Simulation summary

* GaCl2(OSiH3) → GaCl(OSiH3) + Cl (gas phase): PBE0-D3(BJ)//ωB97X-D3(BJ) (remark: not checked against measurements) bond dissociation energy (BDE) at 0 K 4.11 eV
* gas-phase dissociation ZnCl2(NHMe2) → ZnCl2 + HNMe2: ωB97M-V//ωB97X-D3(BJ) (remark: not checked against measurements) bond dissociation energy (BDE) at 0 K 1.05 eV
* the gas-phase dissociation Al(SiH3) → Al + SiH3: PBE0-D3(BJ)//ωB97X-D3(BJ) (remark: not checked against measurements) bond dissociation energy (BDE) at 0 K 2.36 eV
* the gas-phase dissociation GeF(OH) → GeF + OH: CCSD(T)//ωB97X-D3(BJ) (remark: not checked against measurements) bond dissociation energy (BDE) at 0 K 4.66 eV
* SbHBr2 → SbBr2 + H (gas phase): PBE0-D3(BJ)//ωB97X-D3(BJ) (remark: not checked against measurements) bond dissociation energy (BDE) at 0 K 2.47 eV
* gas-phase dissociation Ir(iPr-amd)(CO)2 → Ir(iPr-amd)(CO) + CO, iPr-amd: N,N'-diisopropylacetamidinato: ωB97M-V//ωB97X-D3(BJ) (remark: not checked against measurements; far from the other functionals) bond dissociation energy (BDE) at 0 K 2.72 eV
* the gas-phase dissociation TiI4 → TiI3 + I: r2SCAN-D4//ωB97X-D3(BJ) (remark: not checked against measurements) bond dissociation energy (BDE) at 0 K 2.69 eV
* gas-phase dissociation Si(O)HMe → Si(O)Me + H: PBE0-D3(BJ)//ωB97X-D3(BJ) (remark: not checked against measurements) bond dissociation energy (BDE) at 0 K 3.41 eV
* removal of CO from gaseous FeH2(CO)4 to leave FeH2(CO)3: B2GP-PLYP-D3(BJ)//ωB97X-D3(BJ) (remark: not checked against measurements) bond dissociation energy (BDE) at 0 K 2.50 eV
* gas-phase dissociation Ta(NEt)H3 → TaH3 + NEt: CCSD(T)//ωB97X-D3(BJ) (remark: not checked against measurements) bond dissociation energy (BDE) at 0 K 6.75 eV
* YHCl2 → YCl2 + H (gas phase): PBE0-D3(BJ)//ωB97X-D3(BJ) (remark: not checked against measurements) bond dissociation energy (BDE) at 0 K 2.86 eV
* the gas-phase dissociation Ru(O)H2 → Ru(O)H + H: ωB97M-V//ωB97X-D3(BJ) (remark: not checked against measurements) bond dissociation energy (BDE) at 0 K 2.74 eV
* NiBr(NH2) → Ni(NH2) + Br (gas phase): PBE0-D3(BJ)//ωB97X-D3(BJ) (remark: not checked against measurements) bond dissociation energy (BDE) at 0 K 3.73 eV
* the gas-phase dissociation Co(CO)2(NO)(NH3) → Co(CO)(NO)(NH3) + CO: r2SCAN-D4//ωB97X-D3(BJ) (remark: not checked against measurements) bond dissociation energy (BDE) at 0 K 1.67 eV
* the gas-phase dissociation FeCpCl → FeCp + Cl: r2SCAN-D4//ωB97X-D3(BJ) (remark: not checked against measurements; a ground state's spin is unsure) bond dissociation energy (BDE) at 0 K 4.79 eV
* gas-phase dissociation TiCl(NMe2) → Ti(NMe2) + Cl: PBE0-D3(BJ)//ωB97X-D3(BJ) (remark: not checked against measurements; a ground state's spin is unsure) bond dissociation energy (BDE) at 0 K 5.07 eV